First-principles data

Q: What does HSE06-D3//r²SCAN+rVV10 give for Sn(NMe2)4 adsorbed on Si(100)-(2×1), with one F on each dimer atom (intact molecule, surface coverage 0.85 nm^-2) (remark: not checked against measurements; at best metastable, as a reacted form is lower in r2SCAN+rVV10)?
A: The adsorption energy, negative when adsorption is favourable is -1.03 eV.

Task: estimate the LAK on r²SCAN geometries result for an O atom (bonded to 1 In and 3 Zn; 2.58 Å from the defect) at an O vacancy holding one H (charge -1; as H on metal; the missing O was bonded to 2 In and 1 Zn; nearest metals In at 1.7 Å, Zn at 1.8 Å, In at 2.6 Å, Zn at 2.8 Å and In at 3.0 Å) in amorphous In-Zn oxide (In:Zn = 1:5) (remark: such values missed their lab check; a learned potential made the glass; it may ionize in a larger cell; metals trap two of the electrons, and in HSE06 such forms are almost never as stable as charge +1; the sign means little, as η is near 1).
Answer: nuclear quadrupole coupling constant C_Q of ¹⁷O -3.02 MHz

Q: What does harmonic transition-state theory on RPBE//rev-vdW-DF2 give for the reaction Al(CH3CH(CH2)CH3)2(iPr-amd)* → Al(CH3CH(CH2)CH3)2* + iPr-amd* on Al/Cu-terminated θ-CuAl2(101) (iPr-amd: N,N'-diisopropylacetamidinate) (remark: the surface itself rearranges)?
A: The log10 kb (s⁻¹ per site, unit coverages) at 300 °C is 3.7 and the log10 of the reaction probability per gas-surface collision at 300 °C is -21.4.

Q: What does DD-RSH-CAM give for an interstitial P atom in zircon (ZrSiO4) (remark: a lower state may be missing; a charge may not be stable; the carriers may be the host's own; a further charge may be stable; this method missed its lab check)?
A: The lowest stable charge state is -5 e.

Q: What does r²SCAN on r²SCAN+rVV10 geometries give for an unsupported 6-cation-layer (001) slab cleaved from ferroelectric o-Hf0.5Zr0.5O2 (Pca21) (polar axis c, Hf and Zr in alternate planes, 1×2 cell, with 2 × (OH⁻ added on the positive face and H⁺ added on the negative face), doped with 1 Ce for Hf per 53 Å² cell, dopants in the outermost cation layer at the polarization's negative face) (remark: not checked against measurements)?
A: The solution energy per cerium atom from fluorite CeO2, releasing monoclinic HfO2 is -0.457 eV per Ce.

Task: estimate the RPBE//r²SCAN+rVV10 result for the etch step HF(g) → F (on 1 Ga) + H (on 1 Sb) (HF splitting its H-F bond, starting over Ga and Sb) on pristine GaSb(110) (periodic slab with a lateral area of 1.58 nm²) (remark: not checked against measurements).
Answer: adsorption energy of the pre-reaction complex (negative if exothermic) -0.17 eV and product energy relative to the separated reactants -0.13 eV

Q: What does HISS + one-dimensional multiphonon theory with HSE06 coupling give for a Ni dopant on a La site in A-lanthanum(III) oxide (M_tot = 2 μ_B at q = -1, M_tot = 1 μ_B at q = -2, metastable state at q = -2) (remark: it has rearranged away from the named sites; one vibration describes it poorly; such values missed their lab check badly, and real capture can be far faster)?
A: The electron trapping cross-section at 300 K, direct multiphonon mechanism, trap charge -1 before capture is 4.2e-15 cm².

Task: estimate the PBEsol on HSE06 geometries result for Cr on Al's site in α-Al2O3 (R-3c) (charge -1, spin 2, about C1 symmetry, nucleus: O with 3 Al at 1.79 to 1.91 Å and 1 Cr at 2.04 Å, 2.04 Å from the atom with the most spin).
Answer: ¹⁷O Fermi contact term -7.75 MHz, electron–nuclear dipolar coupling constant T for ¹⁷O (A∥ = A_iso + 2T) -0.88 MHz, CQ(¹⁷O) 2.16 MHz and Voronoi spin population of the atom 0.085 electrons